## SiH2Cl2 on Ge(100)-(2×1) with each dimer atom capped by a single H, coverage 0.78 per nm², intact
rev-vdW-DF2//r²SCAN+rVV10 results
remark: not checked against measurements
adsorption energy, negative when adsorption is favourable: -0.26 eV

## aqueous complexation reaction [Ga(NH3)5(H2O)]3+ + NH3 = [Ga(NH3)6]3+ + H2O
r²SCAN-D4/SMD//B3LYP-D4 with no outer waters results
remark: the same calculation in ωB97M-V/SMD missed its lab check; the method's mean absolute error on like measurements is 8.8 log units
log₁₀ K_bind (25 °C): 4.4

## β-trisilicon tetranitride (space group P63/m, no. 176), interstitial H, charge 0, spin 1/2, about C3h symmetry, nucleus: Si with 4 N at 1.73 to 1.74 Å, 3.96 Å from the atom with the most spin, mean of 6 alike
DFT-HSE06 results
remark: this charge is never the stable one; the isotropic part lacks core polarization
weakest principal silicon-29 hyperfine coupling: 0.01 MHz
²⁹Si principal hyperfine coupling constant (intermediate in magnitude): 0.63 MHz
largest-magnitude principal value of the ²⁹Si hyperfine tensor: 0.68 MHz

## indium gallium zinc oxide (InGaZnO4) (space group P2/m, no. 10), In vacancy, Ga and Zn ordered in rows, charge 0, spin 1/2, on the In site with 6 O at a mean 2.19 Å, about C1 symmetry
DFT-HSE06 results
remark: the state is in doubt
summed spin population Σρ(Ga): 0.00 electrons
summed spin population Σρ(In): 0.00 electrons
summed spin population Σρ(O): 1.00 electrons
summed spin population Σρ(Zn): 0.00 electrons

## amorphous Si2N2O, reaction Si-N + HBr → Si-Br + H-N of one molecule with one Si-N bond, at one 1.75 Å bond picked as typical, with the attacked Si bonded to 2 O and 2 N, and the leaving N to 3 Si at angles of 131° and 132° to the bond, at the transition state
r²SCAN+rVV10 results
remark: a learned potential made the glass
QTAIM charge of the attacked Si center: 2.96 e
net atomic charge of the leaving N from Bader analysis: -1.96 e
Bader charge of the bromine from the molecule: -0.56 e
Bader charge of the transferred hydrogen: 0.40 e

## CCCHO* dissociation to CCCO* + H* at the (111) surface of copper
harmonic transition-state theory on optB88-vdW//rev-vdW-DF2 results
remark: the same calculation in rev-vdW-DF2 missed its lab check on barriers
log10 of the rate constant of the forward reaction in s⁻¹ at 200 °C: 2.4
log10 of the rate constant of the forward reaction in s⁻¹ at 300 °C: 4.3
log10 of the rate constant of the forward reaction in s⁻¹ at 400 °C: 5.6
log10 of the site-normalized backward rate constant in s⁻¹ at unit coverages, 300 °C: 5.7

## gas-phase dissociative ionization e⁻ + SnEt2Cl → SnEt2 + Cl⁺ + 2 e⁻
r²SCAN-D4//ωB97X-D3(BJ) results
remark: not checked against measurements
0 K thermochemical limit for the reaction: 16.31 eV

## gaseous CuH2, name: copper dihydride
ωB97M-V//ωB97X-D3(BJ) results
remark: spin-contaminated
change in cation energy upon geometry optimization from the neutral structure (cation rearranges): -3.32 eV

## V_Sc at the Al/Sc-terminated L1_2 Al3Sc(100) surface, ideal cut, lowest-energy termination
DFT-r2SCAN results
remark: not checked against measurements; uses lower magnetic states in which it wasn't relaxed
harmonic TST rate prefactor ν0: 1200 THz
magnitude of the imaginary frequency along the reaction coordinate at the barrier top: 2.9 THz

## amorphous In-Zn mixed oxide with a molar In-to-Zn ratio of 1:5, O atom (bonded to 1 In and 3 Zn; 3.47 Å from the defect) at interstitial H (charge -1; as a hydroxyl; nearest metals Zn at 2.3 Å, Zn at 2.3 Å, Zn at 2.6 Å, Zn at 2.7 Å and Zn at 2.9 Å)
HSE06 on r²SCAN geometries results
remark: such values missed their lab check; a learned potential made the glass; it may ionize in a larger cell; metals trap two of the electrons, and in HSE06 such forms are almost never as stable as charge +1
oxygen-17 quadrupolar coupling C_Q: 3.18 MHz

## the gas-phase reaction CrO2I2 → CrO2I + I
ωB97M(2)//PBE0-D3(BJ) results
remark: far from the other functionals
bond dissociation enthalpy, ΔH_298: 247.6 kJ mol⁻¹

## 3C-SiC (F-43m) with Ga on 3.12% of the Si sites (1.5×10²¹ cm⁻³), periodic array of neutral dopants, at the undoped r2SCAN lattice, no spin-orbit coupling
HSE06 on r²SCAN geometries results
remark: not checked against measurements
Fermi velocity relative to that of the undoped band, corrected for supercell zone folding: 0.97
band-unfolding weight on the Fermi surface: 78 %
Ga band character at EF: 5.8 %
wavefunction weight of the undoped band on the replaced atom at kF: 0.9 %

## SiO2/Si(111), O atom (bonded to 2 Si at 1.62 to 1.64 Å with an angle of 140°; 2.6 Å from the defect's centre; 5.1 Å into the amorphous SiO2 from the interface) at an O vacancy (charge 0; 5.6 Å into the amorphous SiO2 from the interface) in a stack
r²SCAN ΔSCF on HSE06 geometries results
remark: atoms' shifts narrowly missed their lab check; one small model of the interface
O 1s core-level shift relative to the same atom in the defect-free structure: -0.33 eV

## pristine (-111) facet of m-ZrO2, surface Zr atom (bonded to 7 O, and to F of the adsorbate; 1.6 Å below the adsorbate-free surface's top heavy atom) beside reacted SiF4 (split into F3Si (on O and Zr) and F (on Zr)), coverage 0.75 per nm²
PBEsol ΔSCF on r²SCAN+rVV10 geometries results
remark: its lab check passed, but had no case like this; other products may be lower; less sure for a transition metal in a compound
Zr 3d5/2 core-level shift with respect to the substrate line: 0.24 eV

## bare NiO(100) surface, etch step CH3Cl(g) → CH3 (on 1 Ni) + Cl (on 1 Ni) (CH3Cl breaking its C-Cl bond), 1.38 nm² cell
r²SCAN+rVV10 results
remark: a structure isn't fully relaxed; its electronic state is in doubt; no Hubbard U
atomic charge of the reacting Ni atom at the transition state from Bader analysis: 1.27 e
atomic charge of the reacting O atom at the transition state from Bader analysis: -1.15 e
atomic charge of the reacting C atom at the transition state from Bader analysis: -0.08 e
atomic charge of the reacting Cl atom at the transition state from Bader analysis: -0.61 e

## lone silver atom on a free-standing one-layer 1T-PtS2 membrane with two S vacancies, one in each face and as near each other as possible, where it lands, in a periodic sheet of 46 atoms
r²SCAN+rVV10 results
HOMO level, with the atom-side vacuum level as zero: -5.34 eV
lowest unoccupied eigenvalue aligned to the electrostatic vacuum potential on the atom's side: -4.77 eV

## YCu2Si2 (space group I4/mmm), r2SCAN structure
r²SCAN + spin-orbit coupling + Boltzmann transport with a constant mean free path results
remark: the same calculation in r2SCAN missed its lab check
effective carrier density derived from the magnitude of the averaged Hall coefficient at 295 K: 1.89 ×10²² cm⁻³
μH/λ at 295 K (mean free path λ in nm): 2.06 cm²/Vs

## Si(100)-(2×1), with one OH and one H on each dimer, and every OH on the same side of the row, O atom (in Cl2MoO2; bonded to Mo) of reacted MoO2Cl2 (inserted into a surface Si-Si bond), coverage 0.85 per nm²
r²SCAN ΔSCF on r²SCAN+rVV10 geometries results
remark: its lab check passed, but had no case like this; other products may be lower; less sure, as electrons probably drifted into a level that the hole pulls down
O 1s core ionization energy (relative to the vacuum level of the surface with no adsorbate, calibrated using one experimental peak): 535.40 eV

## amorphous silicon oxycarbide with 9% C and no H (modelled as Si42C10O64), one NO molecule, at one cell's lowest site, centred 3.09 Å from the nearest atom of the undisturbed glass, closest contact N to O 2.87 Å
r²SCAN+rVV10 results
remark: not checked against measurements; the glass is a bond-switching model; the search can miss sites where the gas takes an electron or reacts
energy of solution from the gas phase (negative if energetically favourable): -0.35 eV
zero-point vibrational energy (ZPVE) correction to the solution energy: 0.02 eV

## SiO2/Si0.75Ge0.25(110) strained to Si, Si atom (bonded to 4 O at 1.61 to 1.63 Å; 4.9 Å from the defect's centre; 5.0 Å into the amorphous SiO2 from the interface) at a Si dangling bond (backed by three O) (charge 0; spin moment 1 μB; 4.3 Å into the amorphous SiO2 from the interface) in a stack
PBEsol ΔSCF on HSE06 geometries results
remark: atoms' shifts narrowly missed their lab check; one small model of the interface; the mean of any spin-split line; the frozen core made Si's shifts 12% too large in test molecules; includes this model's interface dipole
ΔBE(Si 2p) vs. the interior average of defect-free Si0.75Ge0.25: 3.68 eV

## beta-gallium sesquioxide (space group C2/m, no. 12), C substituting for O complexed with F substituting for O, charge 0, spin 1/2, on the O site with 3 Ga at a mean 1.91 Å and the O site with 3 Ga at a mean 1.87 Å, about C1 symmetry, nucleus: F with 2 Ga at 1.89 to 2.14 Å, part of the defect, 2.99 Å from the atom with the most spin
PBEsol on HSE06 geometries results
remark: this charge is never the stable one
integrated spin magnetization in the atom's Voronoi volume: 0.005 electrons

## second intermediate for Si-N bond breaking in wet etching of silicon nitride by aqueous OH⁻ (cluster model Si(NH2)2F-NHSiH3), 2 further explicit waters, etchant at 1 mol/L, associative path; at this point: adduct
B3LYP-D4/C-PCM results
d(Si–N) for the bond to the leaving group: 2.179 Å
internuclear separation R(Si–O) of the new bond: 1.651 Å
new bond–leaving group bond angle: 87 deg

## zinc blende SiGe, Se substituting for Si, an ordered alloy, net spin 1 μB at charge +1 and 0 μB at charge 0
HSE06 + one-dimensional multiphonon theory results
remark: from an extrapolated curve; other routes probably dominate; such values missed their lab check badly, and real capture can be far faster
direct multiphonon-emission cross section for conduction-band electron capture at 300 K, q = +1: 5.7e-19 cm²
direct multiphonon-emission cross section for conduction-band electron capture at 150 K, q = +1: 1e-19 cm²
direct multiphonon-emission cross section for conduction-band electron capture at 450 K, q = +1: 2.7e-18 cm²
nonradiative electron capture coefficient at 300 K, direct multiphonon emission, for a center initially in charge state +1: 1.2e-11 cm³/s
local Arrhenius activation energy of the electron-capture cross-section σn at about 300 K, trap charge +1 before capture: 0.09 eV

## amorphous In-Ga-Zn oxide (In:Ga:Zn = 2:1:2), In atom (with a share of the trapped electrons; neighbours O at 2.10, 2.23, 2.36 and 2.37 Å; nearest metal Zn at 2.81 Å; 5.36 Å from the defect) at interstitial H (charge -1; as a hydroxyl; nearest metals Ga at 2.5 Å, Ga at 2.6 Å, Zn at 2.7 Å, Zn at 2.7 Å and Zn at 3.0 Å)
DFT-r2SCAN results
remark: a learned potential made the glass; it may ionize in a larger cell; metals trap two of the electrons, and in HSE06 such forms are almost never as stable as charge +1; includes a lasting rearrangement of the glass
Δns in the atomic sphere relative to the same atom without the defect: 0.18

## atomic B on the Al-terminated θ-CuAl2(001) surface, 1.4 B atoms/nm², most stable site
rev-vdW-DF2 results
remark: this method missed its lab check on pure metals
reaction energy ΔE of BH3(g) → B(ads) + 3/2 H2(g) (ΔE < 0 exothermic): -0.15 eV

## OH⁻ formation from Mn(OH)(CO)3 by gas-phase DEA with loss of neutral Mn(CO)3
ωB97M-V//ωB97X-D3(BJ) results
remark: not checked against measurements; the double hybrid and the other functionals disagree
0 K thermochemical limit for the reaction: 2.47 eV

## amorphous In-Ga-Zn oxide (In:Ga:Zn = 5:1:6), O atom (neighbours In at 2.11 Å (which has 5 O), In at 2.17 Å (5 O), In at 2.20 Å (5 O); 2.7 Å from the defect) at interstitial H (charge -1; as H on metal; nearest metals Zn at 1.7 Å, In at 2.0 Å, In at 2.8 Å, In at 3.0 Å and Zn at 3.1 Å)
r²SCAN ΔSCF results
remark: not checked against measurements; a learned potential made the glass; usually not the lowest form at this charge; without the cell's charged background, about 0.2 eV higher per unit of positive charge
XPS chemical shift ΔEb of the O 1s level relative to its mean in the defect-free film: -0.78 eV

## gaseous Mo(allyl), name: (allyl)molybdenum
ωB97X-D3(BJ) results
shortest Mo–C bond length (central atom to ligand): 2.064 Å
maximum centre-to-ligand Mo–C distance: 2.139 Å

## stack of MoS2, MoS2 and WS2 (bottom to top) in AbA BcB CaC stacking, sites lettered from the bottom, anions in capitals, strained to a common lattice
DFT (LDA) results
remark: not checked against measurements
calculated E_gap: 0.9 eV

## the aqueous equilibrium [Ge(C3H3O4)(OH)3(H2O)] ⇌ [Ge(C3H2O4)(OH)3(H2O)]⁻ + H⁺, ligand, in any protonation state: malonate
r²SCAN-D4/SMD//B3LYP-D4 with 12 explicit outer waters results
remark: the same calculation in ωB97M-V/SMD missed its lab check; the method's mean absolute error on like measurements is 2.6 log units
acidity constant pK_a at 25 °C: 0.3

## single molybdenum adatom on the (110) surface of tungsten whose outermost layer is 25 at.% molybdenum
transition-state theory on RPBE with r²SCAN+rVV10's prefactor results
remark: not checked against measurements; the added element's arrangement is assumed
k_hop per path along the easiest direction (T = 25 °C): 0.24 s⁻¹
k_hop per path along the easiest direction (T = 100 °C): 95 s⁻¹
k_hop per path along the easiest direction (T = 250 °C): 89000 s⁻¹
k_hop per path along the easiest direction (T = 400 °C): 3.9e+06 s⁻¹

## one Zn atom on free-standing monolayer GaS with one S vacancy in the upper face
RPBE on r²SCAN+rVV10 geometries results
remark: the same calculation in r2SCAN+rVV10 missed its lab check; may not be converged
saddle-point energy for passing through, measured from the free-atom limit: 1.69 eV
transition-state energy for passing through the sheet, relative to an adatom on the pristine sheet: 1.59 eV